Task: estimate the harmonic transition-state theory on rev-vdW-DF2 result for IrCl(CO)$_3$* → IrCl(CO)$_2$* + CO* on C$_2$H$_5$-precovered Ir(111) (3.9 C$_2$H$_5$/nm²) (1.03 nm² cell) (remark: this method missed its lab check on clean surfaces' barriers; the layer rearranges into a higher form than its reference, and a lower one may exist; an adsorbed state may be short-lived; it may split as it lands; may be too fast, as any rise to the separated fragments isn't counted).
Answer: log10 of the forward rate coefficient in s⁻¹ at 200 °C 9.3, log10 of the forward rate coefficient in s⁻¹ at 300 °C 9.8 and log10 of the forward rate coefficient in s⁻¹ at 400 °C 10.2

Task: estimate the harmonic transition-state theory on RPBE//rev-vdW-DF2 result for *HCOOH → *COOH + *H on CH$_2$CHCH$_2$*-precovered Mo(321), 2.7 CH$_2$CHCH$_2$* nm⁻² (1.11 nm² cell) (remark: the barrier may be too high, as the path starts above the reactants' lowest state).
Answer: log10 of the forward rate coefficient in s⁻¹ at 200 °C 8.8, log10 of the forward rate coefficient in s⁻¹ at 300 °C 9.6, log10 of the forward rate coefficient in s⁻¹ at 400 °C 10.1 and 300 °C reverse rate constant per site at unit coverages, log10(k/s⁻¹) 2.9

Task: estimate the harmonic transition-state theory on RPBE//rev-vdW-DF2 result for the reaction Pt(CH3)2(CO)2* → Pt(CH2)(CH3)(CO)2* + H* on Si-terminated PtSi(011) (axes b < a < c) precovered with 5.7 I per nm² (1.58 nm² cell) (remark: the surface itself rearranges; may be too fast, as any rise to the separated fragments isn't counted; the reactant is unbound in this method, so this means little).
Answer: log10 of the forward rate coefficient in s⁻¹ at 200 °C -25.2, log10 of the forward rate coefficient in s⁻¹ at 300 °C -18.7 and log10 of the forward rate coefficient in s⁻¹ at 400 °C -14.1

Task: estimate the harmonic transition-state theory on optB88-vdW//rev-vdW-DF2 result for the reaction Al(N(CH$_3$)$_2$)3* + CuCl* → Al(N(CH$_3$)$_2$)3Cl* + Cu* on Al/Cu-terminated η2-CuAl(001) (axes b < c < a) (remark: the same calculation in rev-vdW-DF2 missed its lab check on barriers).
Answer: log10 of the forward rate constant in s⁻¹ at 200 °C, per site at unit coverages 1.3, log10 of the forward rate constant in s⁻¹ at 300 °C, per site at unit coverages 3.2, log10 of the forward rate constant in s⁻¹ at 400 °C, per site at unit coverages 4.5 and 300 °C reverse rate constant per site at unit coverages, log10(k/s⁻¹) 5.1

Q: What does harmonic transition-state theory on optB88-vdW//rev-vdW-DF2 give for the reaction Ru(CH2CHCHCH2)(PhEt)* → Ru(cyclo[C(CHCH3)CHCHCHCHCH])(CH2CHCHCH2)* + H* on Ru(0001) precovered with 7.5 H per nm² (1.59 nm² cell, PhEt: ethylbenzene) (remark: the same calculation in rev-vdW-DF2 missed its lab check on clean surfaces' barriers; a bond is so stretched that an adsorbate may be little more than its pieces; may be too fast, as any rise to the separated fragments isn't counted)?
A: The log10 of the forward rate coefficient in s⁻¹ at 200 °C is 7.4, the log10 of the forward rate coefficient in s⁻¹ at 300 °C is 8.2 and the log10 of the forward rate coefficient in s⁻¹ at 400 °C is 8.8.

Task: estimate the harmonic transition-state theory on r²SCAN+rVV10//rev-vdW-DF2 result for SiHCl$_3$* → SiCl$_3$* + H* on Co/Si-terminated CoSi(100) with 3.4 preadsorbed CO per nm² (1.17 nm² cell) (remark: the same calculation in rev-vdW-DF2 missed its lab check on clean surfaces' barriers; an adsorbed state may be short-lived; an earlier saddle may be higher; the slab's lower magnetic state isn't used; may be too fast, as any rise to the separated fragments isn't counted).
Answer: log10 of the forward rate coefficient in s⁻¹ at 200 °C 7.0, log10 of the forward rate coefficient in s⁻¹ at 300 °C 7.9 and log10 of the forward rate coefficient in s⁻¹ at 400 °C 8.5

Task: estimate the harmonic transition-state theory on optB88-vdW//rev-vdW-DF2 result for the reaction Rh(MeCp)(chd)* + O* → Rh(chd)* + cyclo[C(CH3)(O)CHCHCHCH]* on Rh(100) (chd: 1,3-cyclohexadiene) (remark: the same calculation in rev-vdW-DF2 missed its lab check on barriers; an adsorbed state has a lower form, perhaps behind a barrier; the path may rise further; only an estimate, as no saddle converged).
Answer: log10 of the forward rate constant in s⁻¹ at 200 °C, per site at unit coverages 7.4, log10 of the forward rate constant in s⁻¹ at 300 °C, per site at unit coverages 8.2 and log10 of the forward rate constant in s⁻¹ at 400 °C, per site at unit coverages 8.7

Q: What does harmonic transition-state theory on rev-vdW-DF2 give for the formation of Ta(NH$_2$)(HI)I$_4$* from Ta(NH$_3$)I$_5$* on the N-terminated (10$\bar{1}$1) facet of ε-phase TaN (remark: this method missed its lab check on barriers; the path may rise further; only an estimate, as no saddle converged; further bonds break past the saddle)?
A: The log10 of the forward rate coefficient in s⁻¹ at 200 °C is 1.1, the log10 of the forward rate coefficient in s⁻¹ at 300 °C is 3.5 and the log10 of the forward rate coefficient in s⁻¹ at 400 °C is 5.1.

Q: What does harmonic transition-state theory on r²SCAN+rVV10//rev-vdW-DF2 give for the reaction AlH3(N(CH3)3)* → AlH2(N(CH3)3)* + H* on Al-terminated RuAl(100) precovered with 1.9 chd per nm² (1.61 nm² cell, chd: 1,3-cyclohexadiene) (remark: the same calculation in rev-vdW-DF2 missed its lab check on clean surfaces' barriers; may be too fast, as any rise to the separated fragments isn't counted)?
A: The log10 of the forward rate coefficient in s⁻¹ at 200 °C is 4.6, the log10 of the forward rate coefficient in s⁻¹ at 300 °C is 6.2, the log10 of the forward rate coefficient in s⁻¹ at 400 °C is 7.2 and the decadic logarithm of the reactive sticking coefficient at 300 °C in the absence of blocking by the layer is 0.0.

Task: estimate the harmonic transition-state theory on r²SCAN+rVV10//rev-vdW-DF2 result for surface dissociation of adsorbed H$_2$ to 2 adsorbed H atoms on the aluminum-terminated (10$\bar{1}$1) facet of Ni$_2$Al$_3$ (remark: the same calculation in rev-vdW-DF2 missed its lab check on barriers).
Answer: log10 of the forward rate coefficient in s⁻¹ at 200 °C 7.9, log10 of the forward rate coefficient in s⁻¹ at 300 °C 8.2, log10 of the forward rate coefficient in s⁻¹ at 400 °C 8.4, 300 °C reverse rate constant per site at unit coverages, log10(k/s⁻¹) 3.0 and log10 of the reaction probability per incident gas molecule at 300 °C -3.2

Q: What does harmonic transition-state theory on RPBE//rev-vdW-DF2 give for the surface step Si$_3$H$_8$* + Cl* → SiH$_3$SiH$_2$SiH$_2$* + HCl* on the Si/Ti-terminated (131) surface of C54 TiSi$_2$, indexed with a < b < c (remark: close to its periodic image, so may depend on the cell's size; a reactant or product has no intact minimum)?
A: The log10 of the forward rate constant in s⁻¹ at 200 °C, per site at unit coverages is -10.1, the log10 of the forward rate constant in s⁻¹ at 300 °C, per site at unit coverages is -6.0 and the log10 of the forward rate constant in s⁻¹ at 400 °C, per site at unit coverages is -3.2.

Task: estimate the harmonic transition-state theory on optB88-vdW//rev-vdW-DF2 result for the reaction SiH3N(CH3)2* → N(CH3)2* + SiH3* on Si-terminated NbSi2(10-12) precovered with 3.9 N(CH3)2 per nm² (1.53 nm² cell) (remark: the same calculation in rev-vdW-DF2 missed its lab check on clean surfaces' barriers; an adsorbed state may be short-lived; the layer rearranges into a higher form than its reference, and a lower one may exist; the barrier may be far too high, as the top wasn't joined to the reactant; a lower path, on which other bonds change too, may exist; no saddle, as the path falls straight to the products; may be too fast, as any rise to the separated fragments isn't counted).
Answer: log10 of the forward rate coefficient in s⁻¹ at 200 °C -5.7, log10 of the forward rate coefficient in s⁻¹ at 300 °C -3.1 and log10 of the forward rate coefficient in s⁻¹ at 400 °C -1.2

Task: estimate the harmonic transition-state theory on RPBE//rev-vdW-DF2 result for the reaction CoCp(CO)2* → CoCp(CO)* + CO* on Si-terminated CoSi2(111) precovered with 8.1 H per nm² (1.49 nm² cell) (remark: the layer has a lower arrangement that the search missed; may be too fast, as any rise to the separated fragments isn't counted; the reactant is unbound in this method, so this means little).
Answer: log10 of the forward rate coefficient in s⁻¹ at 200 °C 3.3, log10 of the forward rate coefficient in s⁻¹ at 300 °C 4.8 and log10 of the forward rate coefficient in s⁻¹ at 400 °C 5.9

Q: What does harmonic transition-state theory on r²SCAN+rVV10//rev-vdW-DF2 give for the reaction ScBr3* → ScBr2* + Br* on Al/Sc-terminated Al3Sc(111) precovered with 3.4 CH3CH(CH2)CH3 per nm² (1.16 nm² cell) (remark: the same calculation in rev-vdW-DF2 missed its lab check on clean surfaces' barriers; the layer rearranges into a higher form than its reference, and a lower one may exist; the barrier may be too high, as the path starts above the reactants' lowest state; the saddle has no imaginary mode on a rigid slab; may be too fast, as any rise to the separated fragments isn't counted)?
A: The log10 of the forward rate coefficient in s⁻¹ at 200 °C is 6.0, the log10 of the forward rate coefficient in s⁻¹ at 300 °C is 7.1 and the log10 of the forward rate coefficient in s⁻¹ at 400 °C is 7.9.

Task: estimate the harmonic transition-state theory on r²SCAN+rVV10//rev-vdW-DF2 result for the reaction CCCCC* → CCC* + C2* on Al/Cu-terminated θ-CuAl2(101) (remark: the same calculation in rev-vdW-DF2 missed its lab check on barriers; the surface itself rearranges).
Answer: log10 of the forward rate coefficient in s⁻¹ at 200 °C -3.6, log10 of the forward rate coefficient in s⁻¹ at 300 °C -0.7, log10 of the forward rate coefficient in s⁻¹ at 400 °C 1.4 and 300 °C reverse rate constant per site at unit coverages, log10(k/s⁻¹) 1.6

Task: estimate the harmonic transition-state theory on r²SCAN+rVV10//rev-vdW-DF2 result for CH$_2$CHCHCH(a) → CHCHCHCH(a) + H(a) on HfN(100)-Hf/N (remark: the same calculation in rev-vdW-DF2 missed its lab check on barriers).
Answer: log10 of the forward rate coefficient in s⁻¹ at 200 °C 2.7, log10 of the forward rate coefficient in s⁻¹ at 300 °C 4.5, log10 of the forward rate coefficient in s⁻¹ at 400 °C 5.7 and 300 °C reverse rate constant per site at unit coverages, log10(k/s⁻¹) 4.0

Q: What does harmonic transition-state theory on optB88-vdW//rev-vdW-DF2 give for the reaction Al(CH3CH(CH2)CH3)3Cl* + Co(tmeda)Cl* → Co(CH3CH(CH2)CH3)(tmeda)Cl* + Al(CH3CH(CH2)CH3)2Cl* on Al/Co-terminated CoAl(110) (tmeda: tetramethylethylenediamine) (remark: the same calculation in rev-vdW-DF2 missed its lab check on barriers; only an estimate, as no saddle converged)?
A: The log10 of the forward rate constant in s⁻¹ at 200 °C, per site at unit coverages is -9.3, the log10 of the forward rate constant in s⁻¹ at 300 °C, per site at unit coverages is -5.5 and the log10 of the forward rate constant in s⁻¹ at 400 °C, per site at unit coverages is -2.9.

Task: estimate the harmonic transition-state theory on RPBE//rev-vdW-DF2 result for the dissociation of adsorbed Si$_2$H$_6$ into adsorbed SiH$_3$SiH$_2$ and H on O-covered, Si-terminated tetragonal WSi$_2$(112) (12.9 O nm⁻²) (1.24 nm² cell) (remark: the surface itself rearranges; may include a further rebuilding of the surface; the reactant is unbound in this method, so this means little).
Answer: log10 of the forward rate coefficient in s⁻¹ at 200 °C -0.6, log10 of the forward rate coefficient in s⁻¹ at 300 °C 1.8 and log10 of the forward rate coefficient in s⁻¹ at 400 °C 3.5

Task: estimate the harmonic transition-state theory on RPBE//rev-vdW-DF2 result for the reaction Mo((CH3)3CN)2(N(CH3)2)2* + H* → Mo((CH3)3CN)2(N(CH3)2)* + HN(CH3)2* on Si-terminated hexagonal MoSi2(10-11) (remark: a much lower path may exist; only an estimate, as no saddle converged).
Answer: log10 of the forward rate constant in s⁻¹ at 200 °C, per site at unit coverages -10.3, log10 of the forward rate constant in s⁻¹ at 300 °C, per site at unit coverages -6.3, log10 of the forward rate constant in s⁻¹ at 400 °C, per site at unit coverages -3.4 and 300 °C reverse rate constant per site at unit coverages, log10(k/s⁻¹) -22.5

Q: What does harmonic transition-state theory on rev-vdW-DF2 give for the reaction Ni(iPr-dad)* → Ni* + iPr-dad* on Al-terminated NiAl(100) (iPr-dad: 1,4-diisopropyl-1,4-diazabutadiene) (remark: this method missed its lab check on barriers; the saddle has no imaginary mode on a rigid slab; the barrier may be too low, as DFT didn't follow the whole path; an earlier saddle may be higher)?
A: The log10 of the forward rate coefficient in s⁻¹ at 200 °C is 5.1, the log10 of the forward rate coefficient in s⁻¹ at 300 °C is 6.3, the log10 of the forward rate coefficient in s⁻¹ at 400 °C is 7.3 and the 300 °C reverse rate constant per site at unit coverages, log10(k/s⁻¹) is 2.8.

Q: What does harmonic transition-state theory on rev-vdW-DF2 give for the reaction cyclo[CH2CH2CH2CH2CH2]* → cyclo[CH2CH2CH2CH2CH]* + H* on Si-terminated HfSi(210) (axes b < c < a) (remark: this method missed its lab check on barriers)?
A: The log10 of the forward rate coefficient in s⁻¹ at 200 °C is 3.8, the log10 of the forward rate coefficient in s⁻¹ at 300 °C is 5.3, the log10 of the forward rate coefficient in s⁻¹ at 400 °C is 6.3, the 300 °C reverse rate constant per site at unit coverages, log10(k/s⁻¹) is 9.2 and the log10 of the reaction probability per incident gas molecule at 300 °C is -6.3.

Q: What does harmonic transition-state theory on rev-vdW-DF2 give for the reaction Zr(CH3NCH2)* → Zr* + CH3NCH2* on Al-terminated D023-ZrAl3(110) (remark: this method missed its lab check on barriers)?
A: The log10 of the forward rate coefficient in s⁻¹ at 200 °C is -0.4, the log10 of the forward rate coefficient in s⁻¹ at 300 °C is 1.9, the log10 of the forward rate coefficient in s⁻¹ at 400 °C is 3.5 and the 300 °C reverse rate constant per site at unit coverages, log10(k/s⁻¹) is 8.8.

Task: estimate the harmonic transition-state theory on rev-vdW-DF2 result for the reaction HF* → F* + H* on Ru/Si-terminated CsCl-type RuSi(110) precovered with 14.4 F per nm² (0.97 nm² cell) (remark: this method missed its lab check on clean surfaces' barriers; the surface itself rearranges; the layer rearranges into a lower form than its reference; an adsorbed state may be short-lived; the layer has a lower arrangement that the search missed; counts from the reactant's rearranged layer; the search may have missed a lower arrangement of the layer; may include a further rebuilding of the surface; the layer is metastable).
Answer: log10 of the forward rate coefficient in s⁻¹ at 200 °C -1.4, log10 of the forward rate coefficient in s⁻¹ at 300 °C 1.1 and log10 of the forward rate coefficient in s⁻¹ at 400 °C 2.9

Q: What does harmonic transition-state theory on r²SCAN+rVV10//rev-vdW-DF2 give for the reaction Rh(CH2CHCH2)(CO)2* → Rh(CH2CHCH2)(CO)* + CO* on Si-terminated MnP-type RhSi(011) (axes b < a < c) precovered with 7.6 CH3 per nm² (1.58 nm² cell) (remark: the same calculation in rev-vdW-DF2 missed its lab check on clean surfaces' barriers; the layer rearranges into a higher form than its reference, and a lower one may exist; the barrier may be far too high, as the path may not begin at the reactant's lowest pose; the search may have missed a lower arrangement of the layer; may be too fast, as any rise to the separated fragments isn't counted)?
A: The log10 of the forward rate coefficient in s⁻¹ at 200 °C is 4.0, the log10 of the forward rate coefficient in s⁻¹ at 300 °C is 5.6 and the log10 of the forward rate coefficient in s⁻¹ at 400 °C is 6.8.